Simulation summary

| crystal | method | result |
|---|---|---|
| As migration in charge state +1 along the Si⁰–Si²⁺–O path at the Si(110)/SiO$_2$ interface (model A, entry 40, Si–Si bond length 2.33 Å, Si–O–Si bond angle 145°) | HSE06 (CP2K, on a learned potential's structure) | reaction energy of the hop 1.75 eV; migration energy 2.46 eV |
| P for Si in plane 1 (site 5, with 1 Ti and 4 Si as neighbours) at a contact of amorphous Ti0.50Si0.50 on Si, wide sample 6 | a tunnelling model on HSE06+SOC | log₁₀[ρ$_c$/(Ω cm²)] -9.06 |
| O* on Rh_ML/Ir(111) after O$_2$ exposure (30 L, T = 200 K) | kinetic Monte Carlo on BEEF-vdW (Quantum ESPRESSO) | surface coverage of O atoms 0.51 ML |
| S jump from O across Si⁴⁺ to substitutional S (replacing O) in model A of amorphous SiO$_2$ (site 79, Si-O-Si bond angles of 137° and 138°) | DFT-HSE06 | formation energy (reference: atom in c-Si) 0.792 eV; reaction energy of the hop -1.61 eV; migration energy 1.11 eV |
| O* on Pd_ML/Au(111) after O$_2$ exposure (300 L, T = 350 K) | kinetic Monte Carlo on PET-MAD (a learned potential) | surface coverage of O atoms 0.67 ML |
| Mo Σ5(210) GB with B inserted into cavity 1 | PET-MAD (a learned potential) | E$_{seg}$ per defect -3.21 eV; γ$_{GB}$ -0.37 J m-2; volume expansion per unit boundary area 0.408 Å |
| B-doped a-Zr$_{0.50}$Si$_{0.50}$/Si contact (sample 1, dopant on Si site 3 in plane 3, with 4 Si neighbors) | a tunnelling model on r2SCAN (VASP, relaxed) | log₁₀[ρ$_c$/(Ω cm²)] -9.32 |
| arsenic replacing silicon at site 2 (surrounded by 1 Ti and 4 Si) in atomic plane 2 of sample 26 of an amorphous Ti$_{0.50}$Si$_{0.50}$ contact on silicon | r2SCAN (our DFT code, on VASP's structure) | energy of segregation from the bulk -0.414 eV; n-SBH change -0.0524 eV |